Simulation summary

Formula & Symmetry & Case & Functional & Remark & Result \\
\hline
WSi2 & I4/mmm & Re on Si's site & optB86b-vdW on r²SCAN geometries & not checked against measurements; may not be converged with the cell's size & solution energy (against bulk Re and bulk Si) 3.91 eV \\
interstitially incorporated Pt in amorphous Ru$_{50}$Ta$_{50}$ & - & relaxed from the largest voids, site-averaged & r²SCAN & not checked against measurements; a learned potential made the glass & solution energy (against bulk Pt) -0.52 eV; solution energy at the easiest hop's saddle (against bulk Pt) 0.90 eV \\
MoN & Pnma & $\mathrm{Ge_{Mo}}$, element-rich limits at μ$_{i}$ = μ$_{i}$(pure element) or where a vacancy formation energy reaches zero, other compounds neglected & PBEsol on r²SCAN geometries & not checked against measurements; the perfect host can distort, which makes this less sure & solution energy (Mo-rich, Ge from bulk Ge) 3.40 eV; solution energy (N-rich, Ge from bulk Ge) 2.33 eV \\
normal-density amorphous SiO$_{2}$ generated by bond switching & - & one Cl2 molecule, lowest-energy site in one cell, centered 3.42 Å from the nearest atom of the pristine glass, shortest contact Cl–O 3.04 Å & rev-vdW-DF2 on r²SCAN+rVV10 geometries & not checked against measurements; the glass is a bond-switching model & solution energy (from the free gas, negative if bound) -0.57 eV \\
TaN & P-6m2 & P trapped at a vacancy of N, P next to 6 Ta and 8 N, including the vacancy's formation, P taken from P2 gas, removed N referred to the pure element & r²SCAN & not checked against measurements & solution energy (without zero-point energy) 2.33 eV; solution energy (with zero-point energy) 2.40 eV \\
interstitially incorporated Mg in amorphous Ti$_{47}$N$_{33}$O$_{20}$ & - & relaxed from the largest voids, site-averaged & PBEsol on r²SCAN geometries & not checked against measurements; a learned potential made the glass; the glass settled further at some sites & solution energy (against bulk Mg) -0.27 eV \\
interstitially incorporated Zn in amorphous Si$_{2}$N$_{2}$O & - & q = 0, ensemble mean over amorphous models, lowest-energy site in each & r²SCAN+rVV10 on r²SCAN geometries & not checked against measurements; a learned potential made the glass; the guest binds to a flaw of the glass in some cells; the glass settled further in some cells & solution energy (against bulk Zn) 0.68 eV; solution energy (against a free Zn atom) -1.01 eV \\
Ti5Si3 & P63/mcm & interstitial F, most stable site, F next to 6 Ti, F taken from F2 gas & r²SCAN & not checked against measurements & solution energy (without zero-point energy) -4.25 eV; solution energy (with zero-point energy) -4.24 eV \\